[harmonic transition-state theory on optB88-vdW//rev-vdW-DF2] NH₃* → NH₂* + H* on Mo(321) precovered with 9.0 C/nm², surface cell area 1.11 nm² (remark: the same calculation in rev-vdW-DF2 missed its lab check on clean surfaces' barriers; the surface itself rearranges; the layer rearranges into a higher form than its reference, and a lower one may exist; the search may have missed a lower arrangement of the layer; may include a further rebuilding of the surface): log10 k_b (s⁻¹ per site, unit coverages) at 300 °C = -0.1
[rev-vdW-DF2//r2SCAN+rVV10] periodic bulk crystal of HfF₄ (C2/c), etch reaction HfF4(s) + C2H6(g) → HfF3(C2H5)(g) + HF(g) (remark: only r2SCAN+rVV10 has a lab check's verdict): overall reaction energy per atom removed = 4.25 eV
[r2SCAN+rVV10] Si(100)-(2×1), with one H on each dimer atom, etch step (*Si)2SiBr2 + HBr(g) → (*Si)SiBr3 + *SiH (HBr breaking the Si-Si back bond; once the site has reacted with 1 HBr), 1.18 nm² cell (remark: its k-points omit Γ, so the gap may be too wide): calculated electronic gap of the starting thin slab model, counting surface states = 1.73 eV, calculated band gap of the thin slab at the transition state, including surface states = 1.37 eV, calculated thin-slab energy gap with the products still on the surface, taking surface states into account = 1.80 eV
[ωB97X-D3(BJ)] reactant complex of the gas-phase reaction HfCpCl3 + Si(NH2)(OSiH3)3 → Hf(NHSi(OSiH3)3)Cl3 + CpH, singlet; second reactant: a molecular model of an amino group on oxide; surface modeled: silicon oxynitride: S − ΣS(free reactants) at 298 K, 1 bar = -269.5 J/(mol K), length of the extra hafnium-oxygen bond connecting the two reaction partners = 2.37 Å, MBO of the extra Hf–O bond between the two reactants = 0.24, Hirshfeld fragment charge (first reactant) = -0.15 e
[optB88-vdW//rev-vdW-DF2] elementary step BH₂Cl* + * → BHCl* + H* on Ni(111) (remark: the same calculation in rev-vdW-DF2 missed its lab check): transition-state energy relative to the adsorbed reactant = 0.20 eV, apparent activation energy relative to the gas-phase reactant = -1.56 eV
[HSE06-D3(BJ)//r2SCAN+rVV10] α-cristobalite SiO₂(101) with a surface NH₂ density of 4.9 nm⁻², reaction N-H* + SiMe3(NMe2) → N-SiMe3* + HNMe2 (SiMe3(NMe2) = (dimethylamino)trimethylsilane), 1.63 nm² supercell (remark: r2SCAN+rVV10 missed its lab check on barriers; the slab has a lower form; the surface is metastable, as it has a lower form): activation energy E_a referenced to the adsorbed state = 1.35 eV, ΔE‡ relative to the separated reactants = 0.64 eV
[CCSD(T)//ωB97X-D3(BJ)] ionizing electron–GaH₂(OH) collision producing GaH₂ + OH⁺ + 2e in the gas phase (remark: not checked against measurements): thermochemical threshold at 0 K = 17.60 eV
[r2SCAN+rVV10] SiMe3(OEt) adsorbed on TiN(111), with a full layer of NH in the places of the next N, molecular adsorption, coverage 1.08 nm⁻² (remark: an idealized termination): deformation energy of the substrate = 0.04 eV, adsorbate deformation energy = 0.02 eV, interaction energy of adsorbate and substrate frozen in their adsorbed geometries = -0.66 eV, E_c^nl contribution to E_ads = -0.46 eV